Calculated properties

A neutral Ge vacancy in a sheet of GeS (32-atom cell) was studied in DFT-PBEsol, where its electron affinity (EA) equals 4.93 eV.

Within DFT-PBE, MoCrAl (I4mm, #107) (remark: doubtful) is found to have an elastic constant C13 of 132.1 GPa, an elastic constant C33 of 261.7 GPa, an elastic constant C44 of 74.79 GPa, a Poisson's ratio (Voigt–Reuss–Hill average) of 0.303, an isotropic aggregate V_P of 6.572 km/s and a shear sound speed (polycrystalline) of 3.491 km/s.